Relaxed structures from a DFT study of interstitial H at the (011) twin boundary in monoclinic HfO2

They can include metastable forms and reference structures, such as a clean host or a free molecule. Learned potentials proposed many of the starting structures, and made any amorphous part.

A periodic cell (HHf108O216, charge -1), relaxed in r2SCAN:
325
Lattice="9.3556 -7.3571 0 5.9847 7.3571 0 -0.0218 0.1695 32.8333" pbc="T T T"
O 9.649 -6.721 0.214
O 5.404 0.636 0.201
O 10.524 0.631 0.211
O 5.949 -1.954 1.11
O 11.06 -1.96 1.106
O 6.822 5.406 1.092
O 3.033 0.942 1.434
O 8.152 0.936 1.422
O 13.264 0.948 1.429
Hf 9.017 -4.998 1.491
O 8.326 -2.891 1.456
Hf 4.77 2.356 1.488
Hf 9.889 2.354 1.483
O 4.084 4.467 1.451
O 9.199 4.467 1.452
Hf 4.325 -0.87 1.666
Hf 9.442 -0.873 1.663
Hf 14.56 -0.865 1.653
O 5.64 -4.421 2.31
O 10.752 -4.423 2.32
O 6.515 2.933 2.296
O 9.558 -6.725 2.685
O 5.323 0.623 2.67
O 10.433 0.624 2.68
Hf 6.783 -2.781 2.978
Hf 11.897 -2.784 2.972
Hf 7.653 4.573 2.962
O 2.707 -0.858 3.205
O 7.824 -0.864 3.203
O 12.93 -0.857 3.195
Hf 7.19 1.167 3.349
O 7.92 -4.643 3.368
Hf 2.068 1.174 3.377
Hf 12.296 1.176 3.357
O 3.681 2.709 3.357
O 8.795 2.7 3.35
O 5.881 5.477 3.438
O 5.008 -1.893 3.477
O 10.121 -1.898 3.47
O 10.347 -5.443 4.929
O 6.103 1.915 4.88
O 11.218 1.925 4.909
O 7.415 -2.727 5
O 12.513 -2.737 4.995
Hf 14.135 -1.216 5.046
O 8.287 4.611 4.968
Hf 3.891 -1.237 5.079
Hf 9.022 -1.241 5.08
O 3.258 0.796 5.165
O 8.358 0.801 5.15
O 13.457 0.811 5.153
Hf 8.563 -4.606 5.445
Hf 4.335 2.783 5.431
Hf 9.44 2.768 5.418
O 5.477 4.396 5.916
O 4.6 -2.999 6.026
O 9.71 -3.013 6.032
O 10.757 -0.658 5.983
O 5.625 -0.615 6.003
O 6.487 6.73 5.972
Hf 1.693 0.905 6.705
Hf 11.89 0.918 6.67
Hf 6.794 0.955 6.656
O 6.982 -4.491 6.919
Hf 11.48 -2.475 6.944
Hf 6.355 -2.436 6.942
O 2.773 2.806 6.905
O 7.91 2.87 6.893
Hf 7.187 4.88 6.93
O 2.711 -1.052 6.998
O 7.929 -0.967 7.038
O 13.03 -0.979 7.036
O 9.258 -5.54 7.235
O 10.14 1.81 7.222
O 5.261 2.156 7.226
H 3.978 0.554 7.777
O 5.205 -1.797 8.503
O 10.315 -1.832 8.501
O 6.043 5.501 8.501
O 7.416 0.964 8.695
O 12.515 0.952 8.688
Hf 8.107 -4.921 8.811
O 7.472 -2.864 8.817
O 12.577 -2.914 8.799
O 2.085 0.972 8.784
Hf 3.907 2.283 8.772
Hf 8.986 2.453 8.799
O 8.33 4.479 8.819
Hf 3.441 -0.86 9.011
Hf 13.655 -0.953 9.07
Hf 8.563 -0.927 9.071
O 9.826 -4.35 9.745
O 10.752 2.999 9.689
O 8.768 -6.725 9.797
O 9.698 0.646 9.756
O 5.621 2.969 9.759
O 4.514 0.644 9.974
Hf 11.034 -2.796 10.292
Hf 5.892 -2.75 10.302
Hf 6.78 4.578 10.303
O 1.855 -0.822 10.592
O 6.992 -0.8 10.581
O 12.093 -0.812 10.578
O 7.035 -4.624 10.746
Hf 1.186 1.212 10.681
Hf 6.318 1.238 10.709
Hf 11.437 1.231 10.663
O 7.94 2.728 10.747
O 4.121 -1.934 10.809
O 9.248 -1.92 10.821
O 2.787 2.723 10.752
O 4.984 5.408 10.822
O 9.444 -5.449 12.295
O 5.244 1.931 12.318
O 10.336 1.902 12.263
O 6.548 -2.703 12.368
O 11.661 -2.71 12.37
Hf 3.052 -1.168 12.35
Hf 8.163 -1.173 12.37
Hf 13.271 -1.174 12.37
O 7.417 4.638 12.373
O 2.398 0.861 12.54
O 7.525 0.862 12.54
O 12.628 0.859 12.53
Hf 7.677 -4.573 12.766
Hf 3.437 2.779 12.756
Hf 8.561 2.787 12.768
O 4.914 -0.613 13.05
O 10.024 -0.62 13.049
O 5.78 6.734 13.039
O 8.822 -2.927 13.433
O 4.576 4.431 13.441
O 9.701 4.431 13.422
Hf 0.777 0.872 14.073
Hf 5.898 0.877 14.088
Hf 11.012 0.872 14.072
Hf 10.571 -2.357 14.235
Hf 5.456 -2.349 14.236
Hf 6.329 4.999 14.232
O 6.137 -4.464 14.281
O 11.253 -4.464 14.281
O 2.074 -0.944 14.295
O 7.189 -0.94 14.304
O 12.299 -0.938 14.301
O 7.02 2.894 14.291
O 8.511 -5.402 14.642
O 4.27 1.949 14.644
O 9.394 1.96 14.633
O 4.812 -0.645 15.527
O 9.927 -0.64 15.521
O 5.682 6.714 15.514
Hf 7.387 -4.611 16.065
O 6.557 -2.698 16.055
O 11.67 -2.697 16.054
Hf 2.927 -1.059 16.11
Hf 8.05 -1.062 16.118
Hf 13.162 -1.064 16.116
Hf 3.147 2.747 16.063
Hf 8.267 2.752 16.064
O 7.426 4.662 16.057
O 1.928 0.942 16.166
O 7.047 0.944 16.168
O 12.157 0.943 16.166
O 3.921 -2.935 16.331
O 9.038 -2.933 16.335
O 4.793 4.424 16.341
O 8.525 -5.435 17.547
O 4.283 1.921 17.547
O 9.399 1.92 17.545
Hf 5.349 -2.547 17.808
Hf 10.464 -2.549 17.81
Hf 6.223 4.808 17.813
O 1.795 -1.047 17.894
O 6.908 -1.048 17.894
O 12.021 -1.049 17.894
O 6.135 -4.51 17.954
O 11.25 -4.511 17.954
O 7.011 2.846 17.953
Hf 0.807 0.859 18.054
Hf 5.921 0.858 18.053
Hf 11.034 0.857 18.052
O 4.428 -0.72 18.306
O 9.538 -0.721 18.299
O 14.651 -0.72 18.297
O 8.91 -3.107 19.068
O 4.669 4.251 19.071
O 9.78 4.251 19.065
Hf 7.686 -4.669 19.402
Hf 3.445 2.687 19.402
Hf 8.559 2.687 19.402
O 2.33 0.791 19.615
O 7.444 0.791 19.614
O 12.558 0.791 19.613
Hf 2.961 -1.26 19.717
Hf 8.074 -1.261 19.717
Hf 13.188 -1.261 19.717
O 6.517 -2.704 19.826
O 11.631 -2.703 19.826
O 7.389 4.654 19.827
O 9.317 -5.833 19.923
O 5.076 1.526 19.923
O 10.189 1.524 19.922
O 4.259 -1.601 21.25
O 9.373 -1.599 21.249
O 5.132 5.759 21.249
O 7.015 -4.671 21.42
O 2.773 2.686 21.42
O 7.887 2.686 21.42
Hf 1.2 1.234 21.501
Hf 6.314 1.234 21.501
Hf 11.427 1.233 21.501
O 1.876 -0.781 21.613
O 6.989 -0.782 21.613
O 12.103 -0.782 21.613
Hf 5.875 -2.74 21.825
Hf 10.988 -2.739 21.825
Hf 6.746 4.618 21.825
O 9.749 -4.288 22.231
O 5.507 3.069 22.231
O 10.62 3.068 22.23
O 8.918 -6.662 22.632
O 4.676 0.695 22.631
O 9.789 0.695 22.631
Hf 3.445 -0.851 23.067
Hf 8.559 -0.851 23.066
Hf 13.672 -0.85 23.066
O 7.449 -2.811 23.287
O 12.562 -2.811 23.286
O 8.32 4.546 23.287
Hf 8.115 -4.837 23.37
Hf 3.873 2.52 23.369
Hf 8.987 2.52 23.369
O 2.313 1.062 23.482
O 7.427 1.062 23.481
O 12.54 1.062 23.482
O 5.083 -1.955 23.652
O 10.196 -1.955 23.652
O 5.954 5.402 23.652
O 9.364 -5.23 24.923
O 5.121 2.127 24.922
O 10.235 2.127 24.922
O 2.778 -0.89 25.093
O 7.892 -0.89 25.093
O 13.005 -0.89 25.093
Hf 6.331 -2.348 25.2
Hf 11.445 -2.347 25.2
Hf 7.203 5.01 25.2
O 6.997 -4.374 25.287
O 2.755 2.984 25.287
O 7.868 2.983 25.287
Hf 1.646 1.024 25.505
Hf 6.76 1.023 25.504
Hf 11.873 1.024 25.505
O 5.53 -0.523 25.943
O 10.643 -0.523 25.943
O 6.401 6.835 25.942
O 4.699 -2.896 26.344
O 9.812 -2.896 26.344
O 5.57 4.461 26.343
Hf 8.572 -4.445 26.745
Hf 4.33 2.912 26.745
Hf 9.444 2.912 26.744
O 3.215 0.954 26.96
O 8.329 0.954 26.96
O 13.442 0.954 26.96
Hf 3.891 -1.061 27.069
Hf 9.004 -1.062 27.069
Hf 14.117 -1.061 27.068
O 7.432 -2.515 27.154
O 12.545 -2.515 27.154
O 8.303 4.842 27.153
O 10.187 -5.584 27.326
O 5.944 1.772 27.324
O 11.058 1.773 27.326
O 7.93 -4.482 28.747
O 5.129 -1.353 28.652
O 10.242 -1.352 28.652
O 3.687 2.875 28.747
O 8.802 2.875 28.747
O 6 6.007 28.65
Hf 2.13 1.432 28.854
Hf 7.244 1.432 28.851
Hf 12.358 1.433 28.853
O 2.76 -0.619 28.959
O 7.873 -0.62 28.958
O 12.986 -0.619 28.959
Hf 6.761 -2.515 29.169
Hf 11.874 -2.515 29.169
Hf 7.631 4.842 29.167
O 5.541 -4.08 29.515
O 10.655 -4.08 29.515
O 6.41 3.278 29.508
O 0.671 0.893 30.28
O 5.785 0.892 30.275
O 10.899 0.892 30.279
Hf 4.285 -0.686 30.519
Hf 9.398 -0.688 30.518
Hf 14.511 -0.686 30.516
O 8.309 -2.673 30.618
O 4.067 4.685 30.618
O 9.181 4.684 30.616
O 3.299 1.217 30.676
O 8.413 1.216 30.674
O 13.527 1.218 30.676
Hf 9.092 -4.635 30.762
Hf 4.849 2.721 30.757
Hf 9.962 2.72 30.758
O 5.918 -1.753 31.03
O 11.031 -1.753 31.029
O 6.79 5.605 31.025
O 6.264 3.101 32.245
O 10.503 -4.257 32.259
O 11.372 3.1 32.257
O 3.154 -0.772 32.404
O 8.268 -0.775 32.404
O 13.38 -0.771 32.403
Hf 7.262 1.229 32.443
Hf 12.379 1.231 32.446
O 7.876 -4.485 32.51
Hf 7.054 -2.571 32.512
Hf 12.169 -2.573 32.51
Hf 2.153 1.228 32.45
O 3.634 2.87 32.509
O 8.748 2.868 32.508
Hf 7.928 4.784 32.504

A periodic cell (HHf108O216, charge -1), relaxed in r2SCAN:
325
Lattice="9.3556 -7.3571 0 5.9847 7.3571 0 -0.0218 0.1695 32.8333" pbc="T T T"
O 9.655 -6.714 0.224
O 5.41 0.641 0.216
O 10.525 0.645 0.21
O 5.942 -1.96 1.105
O 11.066 -1.949 1.093
O 6.825 5.403 1.096
O 8.316 -2.894 1.447
O 3.037 0.938 1.437
O 8.147 0.94 1.434
O 13.262 0.944 1.442
Hf 9.007 -4.999 1.506
Hf 9.88 2.349 1.501
Hf 4.765 2.357 1.503
O 4.083 4.464 1.456
O 9.199 4.464 1.456
Hf 9.438 -0.877 1.65
Hf 4.324 -0.872 1.666
Hf 14.559 -0.872 1.665
O 10.761 -4.431 2.297
O 6.514 2.928 2.305
O 11.62 2.926 2.316
O 9.556 -6.734 2.699
O 5.313 0.62 2.689
O 10.423 0.613 2.688
Hf 6.775 -2.787 2.97
Hf 11.899 -2.778 2.982
Hf 7.66 4.574 2.971
O 2.708 -0.859 3.208
O 7.811 -0.862 3.197
O 12.938 -0.861 3.198
O 7.919 -4.638 3.364
O 10.092 -1.931 3.42
Hf 2.066 1.175 3.368
Hf 7.173 1.174 3.367
Hf 12.284 1.168 3.387
O 3.675 2.71 3.368
O 8.789 2.703 3.369
O 5.893 5.449 3.442
O 5.001 -1.902 3.474
O 10.352 -5.408 4.915
O 6.088 1.92 4.917
O 11.216 1.934 4.928
O 7.396 -2.727 4.99
O 12.549 -2.723 4.986
Hf 9.019 -1.238 5.029
O 8.302 4.624 4.992
Hf 3.899 -1.231 5.075
Hf 14.151 -1.211 5.056
O 13.481 0.822 5.146
O 3.243 0.812 5.16
O 8.344 0.8 5.156
Hf 8.556 -4.578 5.435
Hf 9.444 2.75 5.436
Hf 4.302 2.796 5.446
O 10.822 -0.644 5.765
O 6.569 6.725 5.94
O 4.585 -2.999 6.049
O 9.715 -2.969 5.979
O 5.638 -0.646 5.981
O 5.51 4.35 5.992
Hf 6.773 0.927 6.667
Hf 11.896 0.86 6.727
Hf 1.681 0.953 6.667
O 7.007 -4.479 6.919
Hf 6.35 -2.452 6.938
O 2.759 2.914 6.939
O 7.865 2.864 6.921
Hf 7.229 4.921 6.927
Hf 11.429 -2.283 6.966
O 2.821 -0.952 7.049
O 7.92 -0.964 7.043
O 13.252 -0.972 6.953
O 9.293 -5.501 7.237
O 5.021 1.833 7.237
O 10.131 1.797 7.235
H 11.359 -0.555 7.961
O 10.075 -2.156 8.512
O 5.196 -1.81 8.515
O 6.078 5.54 8.503
O 2.306 0.979 8.702
O 7.407 0.967 8.7
O 12.625 1.052 8.739
Hf 8.15 -4.88 8.807
O 7.426 -2.87 8.845
O 12.563 -2.806 8.832
Hf 8.981 2.436 8.796
Hf 3.857 2.475 8.794
O 8.354 4.491 8.819
Hf 13.643 -0.905 9.032
Hf 8.542 -0.955 9.082
Hf 3.446 -0.918 9.068
O 9.712 0.615 9.735
O 5.626 3.013 9.705
O 10.736 2.999 9.712
O 8.849 -6.73 9.766
O 9.859 -4.396 9.822
O 4.579 0.658 9.755
Hf 5.896 -2.767 10.319
Hf 11.001 -2.783 10.307
Hf 6.773 4.606 10.293
O 1.879 -0.811 10.585
O 6.978 -0.801 10.587
O 12.078 -0.795 10.572
Hf 1.202 1.216 10.692
Hf 6.314 1.241 10.658
Hf 11.445 1.237 10.658
O 2.824 2.738 10.743
O 7.921 2.727 10.738
O 7.049 -4.611 10.77
O 4.119 -1.925 10.828
O 4.989 5.443 10.808
O 9.234 -1.915 10.858
O 9.455 -5.477 12.3
O 5.215 1.898 12.267
O 10.329 1.893 12.261
O 6.541 -2.7 12.387
O 11.655 -2.709 12.381
Hf 3.04 -1.176 12.38
Hf 8.146 -1.167 12.388
Hf 13.268 -1.174 12.361
O 7.416 4.644 12.369
O 2.407 0.857 12.543
O 7.513 0.864 12.535
O 12.629 0.858 12.532
Hf 7.683 -4.573 12.775
Hf 3.439 2.784 12.766
Hf 8.553 2.781 12.76
O 4.903 -0.624 13.057
O 10.013 -0.622 13.068
O 5.778 6.725 13.052
O 8.821 -2.933 13.442
O 4.584 4.423 13.417
O 9.696 4.421 13.428
Hf 0.776 0.865 14.084
Hf 5.894 0.873 14.074
Hf 11.011 0.87 14.072
Hf 10.566 -2.356 14.249
Hf 6.32 4.998 14.246
O 6.137 -4.466 14.286
O 11.252 -4.467 14.287
Hf 5.447 -2.354 14.255
O 2.072 -0.948 14.308
O 7.184 -0.936 14.315
O 12.303 -0.942 14.304
O 7.01 2.891 14.281
O 8.514 -5.406 14.646
O 4.276 1.96 14.632
O 9.387 1.954 14.627
O 4.812 -0.631 15.527
O 9.933 -0.636 15.536
O 5.687 6.721 15.523
Hf 7.387 -4.614 16.067
O 6.567 -2.698 16.063
O 11.681 -2.7 16.062
Hf 2.935 -1.061 16.125
Hf 8.053 -1.06 16.128
Hf 13.162 -1.059 16.12
Hf 3.145 2.742 16.061
Hf 8.261 2.74 16.059
O 7.439 4.654 16.061
O 1.935 0.94 16.168
O 7.047 0.945 16.167
O 12.16 0.942 16.167
O 3.943 -2.931 16.314
O 9.05 -2.931 16.326
O 4.811 4.426 16.312
O 8.525 -5.435 17.546
O 4.283 1.923 17.542
O 9.397 1.922 17.54
Hf 5.352 -2.55 17.813
Hf 10.465 -2.551 17.813
Hf 6.222 4.805 17.809
O 1.787 -1.049 17.895
O 6.902 -1.046 17.897
O 12.016 -1.048 17.894
O 6.134 -4.514 17.954
O 11.247 -4.515 17.953
O 7.005 2.843 17.953
Hf 0.803 0.856 18.055
Hf 5.917 0.858 18.052
Hf 11.03 0.856 18.052
O 4.416 -0.723 18.291
O 9.53 -0.722 18.296
O 14.644 -0.723 18.29
O 8.904 -3.108 19.063
O 4.66 4.25 19.055
O 9.773 4.25 19.056
Hf 7.684 -4.673 19.404
Hf 3.441 2.685 19.402
Hf 8.554 2.685 19.402
O 2.329 0.789 19.612
O 7.442 0.79 19.613
O 12.555 0.789 19.612
Hf 2.957 -1.263 19.718
Hf 8.07 -1.263 19.72
Hf 13.184 -1.262 19.717
O 6.513 -2.705 19.824
O 11.628 -2.705 19.824
O 7.385 4.652 19.824
O 9.314 -5.837 19.921
O 5.072 1.522 19.919
O 10.186 1.523 19.919
O 4.256 -1.603 21.245
O 9.371 -1.602 21.247
O 5.128 5.754 21.245
O 7.011 -4.672 21.418
O 2.769 2.685 21.417
O 7.883 2.685 21.417
Hf 1.197 1.231 21.503
Hf 6.311 1.232 21.502
Hf 11.424 1.231 21.502
O 1.872 -0.784 21.61
O 6.986 -0.784 21.611
O 12.099 -0.784 21.61
Hf 5.871 -2.743 21.826
Hf 10.985 -2.742 21.826
Hf 6.743 4.615 21.826
O 9.745 -4.291 22.227
O 5.503 3.066 22.227
O 10.616 3.066 22.227
O 8.914 -6.665 22.629
O 4.671 0.692 22.628
O 9.785 0.693 22.628
Hf 3.442 -0.854 23.066
Hf 8.555 -0.854 23.067
Hf 13.668 -0.854 23.066
O 7.446 -2.813 23.284
O 12.56 -2.814 23.284
O 8.318 4.544 23.284
Hf 8.112 -4.84 23.371
Hf 3.87 2.517 23.371
Hf 8.983 2.517 23.371
O 2.309 1.06 23.478
O 7.423 1.06 23.478
O 12.536 1.06 23.478
O 5.08 -1.957 23.649
O 10.193 -1.957 23.649
O 5.951 5.4 23.648
O 9.361 -5.232 24.919
O 5.119 2.125 24.919
O 10.232 2.125 24.919
O 2.775 -0.892 25.089
O 7.888 -0.892 25.09
O 13.001 -0.892 25.089
Hf 6.328 -2.35 25.201
Hf 11.441 -2.35 25.201
Hf 7.199 5.007 25.201
O 6.995 -4.376 25.284
O 2.752 2.981 25.285
O 7.866 2.981 25.284
Hf 1.643 1.02 25.505
Hf 6.756 1.02 25.505
Hf 11.87 1.02 25.504
O 5.525 -0.525 25.939
O 10.639 -0.525 25.94
O 6.396 6.832 25.939
O 4.694 -2.899 26.341
O 9.807 -2.899 26.34
O 5.566 4.458 26.34
Hf 8.569 -4.448 26.746
Hf 4.327 2.909 26.746
Hf 9.44 2.909 26.746
O 3.212 0.951 26.958
O 8.326 0.952 26.958
O 13.439 0.951 26.958
Hf 3.888 -1.064 27.07
Hf 9.001 -1.064 27.07
Hf 14.114 -1.064 27.07
O 7.428 -2.516 27.151
O 12.541 -2.516 27.151
O 8.299 4.841 27.151
O 10.183 -5.59 27.322
O 5.941 1.769 27.322
O 11.055 1.771 27.321
O 5.126 -1.354 28.649
O 10.238 -1.356 28.648
O 5.998 6.003 28.648
O 7.926 -4.485 28.744
O 3.683 2.873 28.745
O 8.797 2.873 28.745
Hf 2.127 1.431 28.854
Hf 7.241 1.431 28.854
Hf 12.353 1.43 28.854
O 2.757 -0.621 28.957
O 7.87 -0.621 28.957
O 12.984 -0.622 28.956
Hf 6.756 -2.517 29.169
Hf 11.869 -2.518 29.169
Hf 7.628 4.839 29.169
O 5.535 -4.081 29.506
O 10.646 -4.081 29.5
O 6.405 3.277 29.503
O 0.663 0.89 30.274
O 5.776 0.891 30.272
O 10.886 0.89 30.265
Hf 4.28 -0.687 30.519
Hf 9.394 -0.688 30.518
Hf 14.508 -0.689 30.517
O 8.304 -2.677 30.618
O 4.065 4.681 30.617
O 9.179 4.68 30.617
O 3.293 1.219 30.677
O 8.407 1.218 30.677
O 13.52 1.217 30.677
Hf 9.091 -4.638 30.758
Hf 4.85 2.719 30.761
Hf 9.966 2.717 30.763
O 5.916 -1.75 31.026
O 11.032 -1.751 31.024
O 6.79 5.605 31.024
O 10.521 -4.254 32.23
O 6.276 3.103 32.236
O 11.393 3.104 32.24
O 3.158 -0.773 32.405
O 8.268 -0.774 32.404
O 13.387 -0.772 32.405
O 7.889 -4.492 32.514
Hf 7.048 -2.582 32.508
Hf 12.168 -2.577 32.508
Hf 2.153 1.234 32.455
Hf 7.265 1.232 32.453
Hf 12.388 1.229 32.461
O 3.645 2.867 32.517
O 8.758 2.868 32.516
Hf 7.928 4.781 32.506
